Relaxed structures from a DFT study of Ru at the Σ9 (114)[1-10] symmetric tilt grain boundary in fcc Ir

They can include metastable forms and reference structures, such as a clean host or a free molecule. Learned potentials proposed many of the starting structures, and made any amorphous part.

A periodic cell (Ir199Ru), relaxed in r2SCAN with the first 36 atoms held:
200
Lattice="10.8752 0 0 5.4376 11.5349 0 0 0 23.2829" pbc="T T T"
Ir 4.758 9.458 0.509
Ir 7.477 9.458 0.509
Ir 10.196 9.458 0.509
Ir 12.914 9.458 0.509
Ir 3.399 4.571 0.567
Ir 6.117 4.571 0.567
Ir 8.836 4.571 0.567
Ir 11.555 4.571 0.567
Ir 0.68 0.226 0.78
Ir 3.399 0.226 0.78
Ir 6.117 0.226 0.78
Ir 8.836 0.226 0.78
Ir 6.117 7.232 1.702
Ir 8.836 7.232 1.702
Ir 11.555 7.232 1.702
Ir 14.274 7.232 1.702
Ir 2.039 2.496 1.785
Ir 4.758 2.496 1.785
Ir 7.477 2.496 1.785
Ir 10.196 2.496 1.785
Ir 4.758 4.405 21.476
Ir 7.477 4.405 21.476
Ir 10.196 4.405 21.476
Ir 12.914 4.405 21.476
Ir 6.117 8.802 21.663
Ir 8.836 8.802 21.663
Ir 11.555 8.802 21.663
Ir 14.274 8.802 21.663
Ir 2.039 1.825 22.407
Ir 4.758 1.825 22.407
Ir 7.477 1.825 22.407
Ir 10.196 1.825 22.407
Ir 4.758 6.691 22.827
Ir 7.477 6.691 22.827
Ir 10.196 6.691 22.827
Ir 12.914 6.691 22.827
Ir 6.119 9.695 2.723
Ir 8.838 9.695 2.722
Ir 11.556 9.696 2.722
Ir 14.275 9.695 2.722
Ir 4.759 5.189 2.883
Ir 7.478 5.189 2.883
Ir 10.197 5.189 2.884
Ir 12.915 5.189 2.884
Ir 0.679 0.718 3.387
Ir 3.398 0.718 3.382
Ir 6.117 0.719 3.386
Ir 8.835 0.718 3.382
Ir 4.759 7.769 3.96
Ir 7.478 7.769 3.96
Ir 10.197 7.769 3.96
Ir 12.915 7.769 3.96
Ir 3.399 3.27 4.181
Ir 6.119 3.273 4.182
Ir 8.839 3.27 4.181
Ir 11.556 3.27 4.183
Ir 7.477 10.382 4.89
Ir 10.196 10.383 4.89
Ir 12.916 10.383 4.89
Ir 15.635 10.382 4.89
Ir 3.4 5.846 5.204
Ir 6.118 5.843 5.206
Ir 8.836 5.845 5.204
Ir 11.556 5.841 5.207
Ir 2.034 1.369 5.629
Ir 4.758 1.37 5.623
Ir 7.481 1.37 5.623
Ir 10.206 1.369 5.63
Ir 6.119 8.442 6.209
Ir 8.837 8.446 6.21
Ir 11.556 8.445 6.21
Ir 14.276 8.446 6.21
Ir 2.035 3.888 6.463
Ir 4.756 3.896 6.459
Ir 7.479 3.896 6.459
Ir 10.2 3.888 6.463
Ir 6.119 10.991 7.141
Ir 8.837 10.977 7.138
Ir 11.557 10.976 7.139
Ir 14.277 10.977 7.138
Ir 4.758 6.523 7.492
Ir 7.479 6.523 7.491
Ir 10.198 6.524 7.492
Ir 12.914 6.524 7.492
Ir 3.387 1.96 7.903
Ir 6.118 1.959 7.902
Ir 8.849 1.96 7.903
Ru 11.556 1.961 7.913
Ir 4.76 9.05 8.518
Ir 7.477 9.05 8.518
Ir 10.195 9.049 8.518
Ir 12.916 9.049 8.518
Ir 3.397 4.579 8.633
Ir 6.118 4.579 8.633
Ir 8.839 4.579 8.633
Ir 11.555 4.57 8.628
Ir 2.034 0.108 9.428
Ir 4.758 0.098 9.441
Ir 7.483 0.098 9.441
Ir 10.207 0.108 9.428
Ir 3.4 7.133 9.833
Ir 6.119 7.135 9.835
Ir 8.838 7.133 9.833
Ir 11.556 7.14 9.839
Ir 2.031 2.736 10.015
Ir 4.758 2.735 10.018
Ir 7.479 2.735 10.018
Ir 10.205 2.736 10.015
Ir 6.12 9.712 10.762
Ir 8.841 9.703 10.768
Ir 11.558 9.712 10.765
Ir 14.275 9.703 10.768
Ir 3.4 4.85 11.181
Ir 6.118 4.849 11.182
Ir 8.837 4.85 11.181
Ir 11.556 4.85 11.18
Ir 3.399 2.083 12.148
Ir 6.118 2.086 12.149
Ir 8.837 2.083 12.148
Ir 11.555 2.082 12.149
Ir 4.758 6.968 12.208
Ir 7.478 6.968 12.208
Ir 10.196 6.966 12.209
Ir 12.915 6.966 12.209
Ir 7.48 11.31 12.415
Ir 10.197 11.31 12.415
Ir 12.918 11.311 12.414
Ir 15.635 11.31 12.415
Ir 2.04 4.305 13.341
Ir 4.759 4.304 13.342
Ir 7.478 4.304 13.342
Ir 10.197 4.305 13.341
Ir 6.118 9.043 13.426
Ir 8.837 9.043 13.43
Ir 11.556 9.043 13.428
Ir 14.275 9.043 13.431
Ir 2.039 1.84 14.36
Ir 4.757 1.839 14.36
Ir 7.477 1.839 14.36
Ir 10.196 1.84 14.36
Ir 3.4 6.349 14.523
Ir 6.118 6.349 14.522
Ir 8.837 6.349 14.523
Ir 11.556 6.349 14.523
Ir 7.478 10.82 15.025
Ir 10.197 10.82 15.026
Ir 12.915 10.82 15.025
Ir 15.634 10.82 15.025
Ir 3.398 3.766 15.599
Ir 6.117 3.766 15.6
Ir 8.836 3.766 15.6
Ir 11.555 3.767 15.599
Ir 4.758 8.266 15.821
Ir 7.477 8.266 15.821
Ir 10.196 8.266 15.821
Ir 12.915 8.266 15.821
Ir 0.68 1.156 16.53
Ir 3.399 1.156 16.53
Ir 6.117 1.157 16.53
Ir 8.836 1.156 16.53
Ir 4.759 5.693 16.844
Ir 7.477 5.693 16.844
Ir 10.196 5.693 16.844
Ir 12.915 5.693 16.844
Ir 6.118 10.168 17.262
Ir 8.837 10.168 17.263
Ir 11.556 10.168 17.263
Ir 14.275 10.168 17.263
Ir 2.039 3.093 17.851
Ir 4.758 3.093 17.851
Ir 7.477 3.093 17.851
Ir 10.196 3.093 17.851
Ir 6.117 7.64 18.1
Ir 8.836 7.64 18.1
Ir 11.555 7.64 18.1
Ir 14.274 7.64 18.099
Ir 2.039 0.563 18.779
Ir 4.758 0.563 18.779
Ir 7.477 0.563 18.779
Ir 10.196 0.563 18.779
Ir 3.399 5.014 19.131
Ir 6.117 5.014 19.13
Ir 8.836 5.014 19.131
Ir 11.555 5.014 19.13
Ir 4.758 9.579 19.544
Ir 7.477 9.579 19.544
Ir 10.196 9.579 19.544
Ir 12.915 9.579 19.544
Ir 3.398 2.49 20.16
Ir 6.117 2.49 20.16
Ir 8.835 2.49 20.16
Ir 11.554 2.49 20.16
Ir 4.757 6.955 20.277
Ir 7.476 6.955 20.277
Ir 10.195 6.955 20.277
Ir 12.914 6.955 20.277
Ir 6.117 11.437 21.081
Ir 8.836 11.437 21.081
Ir 11.555 11.437 21.081
Ir 14.274 11.437 21.082

A periodic cell (Ir199Ru), relaxed in r2SCAN with the first 36 atoms held:
200
Lattice="10.8752 0 0 5.4376 11.5349 0 0 0 23.2829" pbc="T T T"
Ir 4.758 9.458 0.509
Ir 7.477 9.458 0.509
Ir 10.196 9.458 0.509
Ir 12.914 9.458 0.509
Ir 3.399 4.571 0.567
Ir 6.117 4.571 0.567
Ir 8.836 4.571 0.567
Ir 11.555 4.571 0.567
Ir 0.68 0.226 0.78
Ir 3.399 0.226 0.78
Ir 6.117 0.226 0.78
Ir 8.836 0.226 0.78
Ir 6.117 7.232 1.702
Ir 8.836 7.232 1.702
Ir 11.555 7.232 1.702
Ir 14.274 7.232 1.702
Ir 2.039 2.496 1.785
Ir 4.758 2.496 1.785
Ir 7.477 2.496 1.785
Ir 10.196 2.496 1.785
Ir 4.758 4.405 21.476
Ir 7.477 4.405 21.476
Ir 10.196 4.405 21.476
Ir 12.914 4.405 21.476
Ir 6.117 8.802 21.663
Ir 8.836 8.802 21.663
Ir 11.555 8.802 21.663
Ir 14.274 8.802 21.663
Ir 2.039 1.825 22.407
Ir 4.758 1.825 22.407
Ir 7.477 1.825 22.407
Ir 10.196 1.825 22.407
Ir 4.758 6.691 22.827
Ir 7.477 6.691 22.827
Ir 10.196 6.691 22.827
Ir 12.914 6.691 22.827
Ir 6.119 9.697 2.722
Ir 8.836 9.697 2.722
Ir 11.557 9.698 2.72
Ir 14.274 9.698 2.72
Ir 4.758 5.189 2.882
Ir 7.478 5.189 2.882
Ir 10.197 5.189 2.882
Ir 12.915 5.19 2.882
Ir 0.679 0.718 3.387
Ir 3.398 0.718 3.387
Ir 6.116 0.719 3.387
Ir 8.835 0.719 3.387
Ir 4.759 7.772 3.96
Ir 7.477 7.769 3.961
Ir 10.195 7.772 3.96
Ir 12.915 7.772 3.959
Ir 3.4 3.272 4.18
Ir 6.118 3.271 4.179
Ir 8.838 3.272 4.179
Ir 11.557 3.272 4.18
Ir 7.478 10.382 4.894
Ir 10.197 10.382 4.888
Ir 12.916 10.381 4.891
Ir 15.634 10.382 4.887
Ir 3.399 5.845 5.204
Ir 6.118 5.845 5.204
Ir 8.837 5.845 5.204
Ir 11.556 5.845 5.204
Ir 2.041 1.37 5.623
Ir 4.758 1.369 5.624
Ir 7.479 1.369 5.623
Ir 10.199 1.369 5.624
Ir 6.119 8.448 6.211
Ir 8.837 8.448 6.211
Ir 11.556 8.446 6.209
Ir 14.276 8.446 6.209
Ir 2.039 3.896 6.459
Ir 4.76 3.902 6.455
Ir 7.477 3.897 6.457
Ir 10.194 3.901 6.455
Ir 11.554 10.975 7.139
Ir 14.278 10.975 7.139
Ir 6.128 10.975 7.16
Ir 8.829 10.975 7.16
Ir 4.76 6.525 7.49
Ir 7.478 6.52 7.487
Ir 10.196 6.525 7.49
Ir 12.916 6.524 7.491
Ir 3.396 1.955 7.905
Ir 6.117 1.96 7.901
Ir 8.838 1.96 7.901
Ir 11.559 1.955 7.905
Ir 4.759 9.046 8.52
Ir 7.478 9.05 8.523
Ir 10.196 9.046 8.519
Ir 12.915 9.048 8.518
Ir 3.399 4.579 8.633
Ir 6.117 4.58 8.634
Ir 8.837 4.58 8.634
Ir 11.555 4.579 8.633
Ru 2.042 0.093 9.427
Ir 4.751 0.096 9.439
Ir 7.48 0.099 9.443
Ir 10.208 0.096 9.44
Ir 3.4 7.133 9.835
Ir 6.119 7.131 9.834
Ir 8.838 7.131 9.834
Ir 11.556 7.132 9.835
Ir 2.04 2.739 10.017
Ir 4.756 2.733 10.019
Ir 7.478 2.735 10.019
Ir 10.198 2.733 10.02
Ir 6.12 9.71 10.761
Ir 8.839 9.71 10.761
Ir 11.558 9.708 10.765
Ir 14.276 9.708 10.765
Ir 3.4 4.849 11.183
Ir 6.118 4.846 11.184
Ir 8.838 4.846 11.183
Ir 11.555 4.849 11.183
Ir 3.395 2.068 12.143
Ir 6.117 2.084 12.15
Ir 8.837 2.084 12.15
Ir 11.559 2.067 12.143
Ir 4.759 6.964 12.209
Ir 7.477 6.967 12.207
Ir 10.196 6.964 12.209
Ir 12.915 6.967 12.208
Ir 7.479 11.296 12.413
Ir 10.198 11.306 12.415
Ir 12.917 11.309 12.415
Ir 15.635 11.306 12.415
Ir 2.04 4.302 13.341
Ir 4.758 4.301 13.342
Ir 7.478 4.302 13.343
Ir 10.197 4.301 13.342
Ir 6.119 9.043 13.428
Ir 8.837 9.043 13.428
Ir 11.556 9.042 13.429
Ir 14.275 9.041 13.429
Ir 2.039 1.837 14.359
Ir 4.756 1.837 14.359
Ir 7.477 1.837 14.36
Ir 10.197 1.837 14.359
Ir 3.399 6.346 14.522
Ir 6.118 6.346 14.523
Ir 8.837 6.346 14.523
Ir 11.556 6.346 14.522
Ir 7.478 10.817 15.033
Ir 10.196 10.817 15.025
Ir 12.915 10.818 15.026
Ir 15.634 10.817 15.026
Ir 3.398 3.764 15.599
Ir 6.117 3.764 15.6
Ir 8.836 3.764 15.6
Ir 11.555 3.764 15.599
Ir 4.758 8.264 15.82
Ir 7.477 8.262 15.821
Ir 10.196 8.264 15.821
Ir 12.915 8.264 15.821
Ir 0.68 1.154 16.53
Ir 3.398 1.154 16.53
Ir 6.117 1.155 16.53
Ir 8.837 1.155 16.53
Ir 4.758 5.691 16.844
Ir 7.477 5.691 16.844
Ir 10.196 5.691 16.844
Ir 12.915 5.691 16.844
Ir 6.118 10.165 17.264
Ir 8.837 10.165 17.264
Ir 11.556 10.166 17.263
Ir 14.274 10.166 17.263
Ir 2.039 3.092 17.851
Ir 4.758 3.092 17.851
Ir 7.477 3.092 17.852
Ir 10.196 3.092 17.851
Ir 6.117 7.638 18.1
Ir 8.836 7.638 18.1
Ir 11.555 7.638 18.099
Ir 14.274 7.638 18.099
Ir 2.039 0.562 18.779
Ir 4.758 0.562 18.779
Ir 7.477 0.562 18.778
Ir 10.195 0.562 18.779
Ir 3.398 5.013 19.13
Ir 6.117 5.013 19.13
Ir 8.836 5.013 19.13
Ir 11.555 5.013 19.13
Ir 4.758 9.578 19.543
Ir 7.477 9.578 19.544
Ir 10.195 9.578 19.543
Ir 12.915 9.578 19.544
Ir 3.398 2.489 20.16
Ir 6.116 2.489 20.16
Ir 8.835 2.489 20.16
Ir 11.554 2.489 20.16
Ir 4.757 6.954 20.277
Ir 7.476 6.954 20.278
Ir 10.195 6.954 20.278
Ir 12.914 6.955 20.277
Ir 6.117 11.437 21.081
Ir 8.836 11.437 21.081
Ir 11.555 11.437 21.082
Ir 14.274 11.437 21.082

A periodic cell (Ir199Ru), relaxed in r2SCAN with the first 36 atoms held:
200
Lattice="10.8752 0 0 5.4376 11.5349 0 0 0 23.2829" pbc="T T T"
Ir 4.758 9.458 0.509
Ir 7.477 9.458 0.509
Ir 10.196 9.458 0.509
Ir 12.914 9.458 0.509
Ir 3.399 4.571 0.567
Ir 6.117 4.571 0.567
Ir 8.836 4.571 0.567
Ir 11.555 4.571 0.567
Ir 0.68 0.226 0.78
Ir 3.399 0.226 0.78
Ir 6.117 0.226 0.78
Ir 8.836 0.226 0.78
Ir 6.117 7.232 1.702
Ir 8.836 7.232 1.702
Ir 11.555 7.232 1.702
Ir 14.274 7.232 1.702
Ir 2.039 2.496 1.785
Ir 4.758 2.496 1.785
Ir 7.477 2.496 1.785
Ir 10.196 2.496 1.785
Ir 4.758 4.405 21.476
Ir 7.477 4.405 21.476
Ir 10.196 4.405 21.476
Ir 12.914 4.405 21.476
Ir 6.117 8.802 21.663
Ir 8.836 8.802 21.663
Ir 11.555 8.802 21.663
Ir 14.274 8.802 21.663
Ir 2.039 1.825 22.407
Ir 4.758 1.825 22.407
Ir 7.477 1.825 22.407
Ir 10.196 1.825 22.407
Ir 4.758 6.691 22.827
Ir 7.477 6.691 22.827
Ir 10.196 6.691 22.827
Ir 12.914 6.691 22.827
Ir 6.118 9.694 2.722
Ir 8.837 9.695 2.722
Ir 11.556 9.695 2.722
Ir 14.275 9.695 2.722
Ir 4.759 5.189 2.883
Ir 7.478 5.189 2.883
Ir 10.197 5.189 2.883
Ir 12.915 5.189 2.883
Ir 0.679 0.718 3.385
Ir 3.397 0.718 3.385
Ir 6.116 0.718 3.385
Ir 8.836 0.718 3.385
Ir 4.759 7.768 3.96
Ir 7.477 7.768 3.96
Ir 10.196 7.768 3.961
Ir 12.915 7.768 3.961
Ir 3.4 3.271 4.181
Ir 6.119 3.271 4.179
Ir 8.838 3.271 4.181
Ir 11.556 3.271 4.18
Ir 7.478 10.38 4.89
Ir 10.197 10.38 4.89
Ir 12.916 10.38 4.89
Ir 15.635 10.38 4.89
Ir 3.399 5.842 5.206
Ir 6.118 5.842 5.206
Ir 8.837 5.842 5.206
Ir 11.556 5.841 5.205
Ir 2.041 1.367 5.623
Ir 4.76 1.369 5.62
Ir 7.478 1.369 5.62
Ir 10.198 1.367 5.623
Ir 6.119 8.444 6.211
Ir 8.838 8.444 6.21
Ir 11.556 8.444 6.211
Ir 14.275 8.444 6.21
Ir 2.037 3.893 6.461
Ir 4.758 3.896 6.46
Ir 7.477 3.896 6.46
Ir 10.197 3.893 6.461
Ir 6.119 10.972 7.14
Ir 8.837 10.972 7.139
Ir 11.557 10.972 7.139
Ir 14.277 10.972 7.14
Ir 4.759 6.522 7.491
Ir 7.478 6.522 7.491
Ir 10.197 6.521 7.488
Ir 12.915 6.521 7.488
Ir 3.399 1.957 7.9
Ir 6.118 1.956 7.901
Ir 8.836 1.958 7.9
Ir 11.555 1.958 7.905
Ir 4.758 9.043 8.52
Ir 7.478 9.044 8.52
Ir 10.196 9.045 8.52
Ir 12.916 9.045 8.52
Ir 3.396 4.58 8.636
Ir 6.118 4.58 8.635
Ir 8.839 4.58 8.636
Ir 11.555 4.592 8.656
Ir 2.041 0.096 9.443
Ir 4.761 0.094 9.442
Ir 7.48 0.095 9.442
Ir 10.2 0.096 9.443
Ir 3.397 7.129 9.837
Ir 6.119 7.13 9.836
Ir 8.84 7.129 9.837
Ir 11.556 7.115 9.835
Ir 2.042 2.736 10.02
Ir 4.759 2.733 10.018
Ir 7.477 2.733 10.018
Ir 10.194 2.736 10.02
Ir 6.12 9.707 10.768
Ir 8.839 9.706 10.769
Ir 11.558 9.704 10.768
Ir 14.276 9.706 10.769
Ir 3.395 4.843 11.182
Ir 6.118 4.846 11.184
Ir 8.842 4.843 11.182
Ru 11.556 4.85 11.184
Ir 3.398 2.092 12.151
Ir 6.118 2.09 12.151
Ir 8.837 2.092 12.151
Ir 11.555 2.115 12.155
Ir 10.202 6.94 12.206
Ir 12.909 6.939 12.207
Ir 4.757 6.966 12.208
Ir 7.479 6.966 12.208
Ir 7.477 11.319 12.412
Ir 10.197 11.313 12.415
Ir 12.918 11.313 12.415
Ir 15.638 11.319 12.412
Ir 2.03 4.306 13.329
Ir 4.756 4.306 13.344
Ir 7.481 4.306 13.344
Ir 10.207 4.306 13.329
Ir 6.118 9.042 13.429
Ir 8.836 9.05 13.433
Ir 11.556 9.039 13.426
Ir 14.276 9.05 13.433
Ir 2.039 1.84 14.361
Ir 4.757 1.84 14.361
Ir 7.477 1.84 14.361
Ir 10.195 1.84 14.361
Ir 3.4 6.348 14.524
Ir 6.118 6.35 14.521
Ir 8.837 6.348 14.524
Ir 11.556 6.351 14.524
Ir 7.478 10.819 15.025
Ir 10.198 10.819 15.025
Ir 12.914 10.819 15.025
Ir 15.634 10.819 15.025
Ir 3.4 3.765 15.603
Ir 6.117 3.767 15.6
Ir 8.834 3.765 15.603
Ir 11.555 3.768 15.598
Ir 4.758 8.267 15.821
Ir 7.478 8.267 15.821
Ir 10.196 8.266 15.819
Ir 12.915 8.266 15.819
Ir 0.68 1.155 16.529
Ir 3.399 1.157 16.531
Ir 6.118 1.157 16.532
Ir 8.836 1.157 16.531
Ir 4.759 5.694 16.844
Ir 7.477 5.694 16.844
Ir 10.196 5.693 16.844
Ir 12.915 5.693 16.843
Ir 6.118 10.167 17.263
Ir 8.837 10.167 17.263
Ir 11.556 10.168 17.263
Ir 14.274 10.167 17.263
Ir 2.039 3.094 17.851
Ir 4.758 3.093 17.852
Ir 7.478 3.093 17.852
Ir 10.197 3.094 17.85
Ir 6.117 7.64 18.1
Ir 8.836 7.64 18.099
Ir 11.555 7.64 18.099
Ir 14.274 7.64 18.099
Ir 2.039 0.563 18.779
Ir 4.758 0.563 18.779
Ir 7.477 0.563 18.779
Ir 10.196 0.563 18.779
Ir 3.399 5.015 19.13
Ir 6.118 5.015 19.131
Ir 8.836 5.015 19.13
Ir 11.555 5.014 19.13
Ir 4.758 9.579 19.543
Ir 7.477 9.579 19.544
Ir 10.196 9.579 19.544
Ir 12.915 9.579 19.544
Ir 3.398 2.489 20.16
Ir 6.117 2.49 20.157
Ir 8.835 2.489 20.16
Ir 11.554 2.49 20.16
Ir 4.757 6.955 20.277
Ir 7.476 6.955 20.277
Ir 10.195 6.955 20.277
Ir 12.914 6.955 20.277
Ir 6.117 11.437 21.081
Ir 8.836 11.437 21.081
Ir 11.555 11.438 21.081
Ir 14.274 11.437 21.081

A periodic cell (Ir199Ru), relaxed in r2SCAN with the first 36 atoms held:
200
Lattice="10.8752 0 0 5.4376 11.5349 0 0 0 23.2829" pbc="T T T"
Ir 4.758 9.458 0.509
Ir 7.477 9.458 0.509
Ir 10.196 9.458 0.509
Ir 12.914 9.458 0.509
Ir 3.399 4.571 0.567
Ir 6.117 4.571 0.567
Ir 8.836 4.571 0.567
Ir 11.555 4.571 0.567
Ir 0.68 0.226 0.78
Ir 3.399 0.226 0.78
Ir 6.117 0.226 0.78
Ir 8.836 0.226 0.78
Ir 6.117 7.232 1.702
Ir 8.836 7.232 1.702
Ir 11.555 7.232 1.702
Ir 14.274 7.232 1.702
Ir 2.039 2.496 1.785
Ir 4.758 2.496 1.785
Ir 7.477 2.496 1.785
Ir 10.196 2.496 1.785
Ir 4.758 4.405 21.476
Ir 7.477 4.405 21.476
Ir 10.196 4.405 21.476
Ir 12.914 4.405 21.476
Ir 6.117 8.802 21.663
Ir 8.836 8.802 21.663
Ir 11.555 8.802 21.663
Ir 14.274 8.802 21.663
Ir 2.039 1.825 22.407
Ir 4.758 1.825 22.407
Ir 7.477 1.825 22.407
Ir 10.196 1.825 22.407
Ir 4.758 6.691 22.827
Ir 7.477 6.691 22.827
Ir 10.196 6.691 22.827
Ir 12.914 6.691 22.827
Ir 6.118 9.694 2.723
Ir 8.837 9.694 2.722
Ir 11.556 9.694 2.723
Ir 14.275 9.694 2.723
Ir 4.759 5.188 2.882
Ir 7.478 5.188 2.882
Ir 10.197 5.188 2.882
Ir 12.916 5.188 2.882
Ir 0.679 0.717 3.385
Ir 3.398 0.717 3.385
Ir 6.117 0.717 3.386
Ir 8.835 0.717 3.385
Ir 4.759 7.767 3.961
Ir 7.478 7.767 3.961
Ir 10.196 7.767 3.961
Ir 12.915 7.767 3.961
Ir 3.4 3.27 4.18
Ir 6.119 3.27 4.18
Ir 8.837 3.27 4.18
Ir 11.556 3.27 4.18
Ir 7.478 10.38 4.891
Ir 10.197 10.379 4.891
Ir 12.915 10.379 4.891
Ir 15.634 10.38 4.891
Ir 3.399 5.84 5.204
Ir 6.118 5.84 5.204
Ir 8.837 5.84 5.204
Ir 11.556 5.84 5.204
Ir 2.041 1.367 5.623
Ir 4.76 1.367 5.623
Ir 7.479 1.367 5.623
Ir 10.198 1.367 5.623
Ir 6.119 8.442 6.21
Ir 8.837 8.442 6.209
Ir 11.556 8.443 6.21
Ir 14.276 8.443 6.209
Ir 2.039 3.893 6.46
Ir 4.758 3.893 6.46
Ir 7.476 3.893 6.46
Ir 10.195 3.893 6.46
Ir 6.119 10.97 7.141
Ir 8.838 10.97 7.141
Ir 11.557 10.97 7.142
Ir 14.275 10.97 7.141
Ir 4.759 6.52 7.489
Ir 7.478 6.52 7.489
Ir 10.197 6.52 7.488
Ir 12.915 6.52 7.488
Ir 3.399 1.954 7.905
Ir 6.118 1.953 7.908
Ir 8.837 1.954 7.905
Ir 11.556 1.953 7.906
Ir 4.759 9.044 8.52
Ir 7.478 9.044 8.52
Ir 10.196 9.042 8.519
Ir 12.916 9.042 8.519
Ir 3.399 4.579 8.635
Ir 6.118 4.577 8.636
Ir 8.836 4.579 8.635
Ir 11.555 4.577 8.637
Ir 2.044 0.091 9.448
Ir 4.762 0.091 9.447
Ir 7.48 0.091 9.448
Ir 10.197 0.091 9.447
Ir 3.4 7.123 9.829
Ir 6.119 7.127 9.831
Ir 8.837 7.123 9.829
Ir 11.556 7.125 9.831
Ir 2.039 2.733 10.022
Ir 4.758 2.733 10.024
Ir 7.479 2.733 10.024
Ir 10.197 2.733 10.022
Ir 6.12 9.7 10.771
Ir 8.84 9.694 10.773
Ir 11.558 9.693 10.771
Ir 14.276 9.695 10.773
Ir 3.401 4.845 11.185
Ir 8.835 4.845 11.185
Ir 6.118 4.85 11.186
Ir 11.556 4.853 11.187
Ir 3.398 2.094 12.155
Ir 6.118 2.07 12.151
Ir 8.838 2.094 12.155
Ir 11.555 2.081 12.152
Ir 4.757 6.974 12.204
Ir 7.479 6.974 12.204
Ir 10.201 6.987 12.205
Ir 12.911 6.988 12.205
Ir 7.481 11.311 12.414
Ir 10.205 11.291 12.417
Ir 12.91 11.29 12.418
Ir 15.634 11.311 12.414
Ir 2.038 4.307 13.345
Ir 4.759 4.302 13.344
Ir 7.478 4.302 13.344
Ir 10.199 4.307 13.345
Ir 6.118 9.043 13.435
Ir 8.845 9.042 13.441
Ir 14.267 9.042 13.441
Ru 11.556 9.071 13.429
Ir 2.04 1.838 14.362
Ir 4.758 1.837 14.363
Ir 7.477 1.837 14.363
Ir 10.195 1.838 14.362
Ir 3.397 6.352 14.517
Ir 6.118 6.351 14.519
Ir 8.839 6.352 14.518
Ir 11.556 6.358 14.513
Ir 7.479 10.822 15.027
Ir 10.201 10.818 15.027
Ir 12.911 10.818 15.028
Ir 15.633 10.822 15.027
Ir 3.398 3.767 15.6
Ir 6.117 3.766 15.6
Ir 8.836 3.767 15.6
Ir 11.555 3.762 15.602
Ir 4.757 8.267 15.82
Ir 7.479 8.267 15.82
Ir 10.201 8.269 15.809
Ir 12.91 8.269 15.809
Ir 0.68 1.158 16.534
Ir 3.397 1.161 16.535
Ir 6.117 1.156 16.533
Ir 8.838 1.161 16.535
Ir 4.758 5.695 16.841
Ir 7.478 5.695 16.841
Ir 10.197 5.696 16.839
Ir 12.914 5.696 16.84
Ir 6.118 10.168 17.262
Ir 8.838 10.168 17.261
Ir 11.556 10.166 17.262
Ir 14.274 10.168 17.261
Ir 2.039 3.095 17.853
Ir 4.758 3.094 17.853
Ir 7.477 3.094 17.853
Ir 10.196 3.095 17.853
Ir 6.117 7.64 18.099
Ir 8.834 7.64 18.102
Ir 11.555 7.64 18.097
Ir 14.275 7.64 18.102
Ir 2.039 0.564 18.781
Ir 4.758 0.563 18.78
Ir 7.477 0.563 18.78
Ir 10.195 0.564 18.781
Ir 3.398 5.016 19.129
Ir 6.118 5.016 19.129
Ir 8.837 5.016 19.129
Ir 11.555 5.016 19.127
Ir 4.758 9.579 19.543
Ir 7.477 9.579 19.543
Ir 10.196 9.578 19.543
Ir 12.915 9.578 19.543
Ir 3.398 2.49 20.161
Ir 6.117 2.49 20.16
Ir 8.835 2.49 20.161
Ir 11.554 2.49 20.161
Ir 4.757 6.955 20.278
Ir 7.477 6.956 20.278
Ir 10.196 6.955 20.277
Ir 12.913 6.956 20.277
Ir 6.117 11.437 21.084
Ir 8.836 11.437 21.081
Ir 11.555 11.437 21.081
Ir 14.274 11.437 21.081
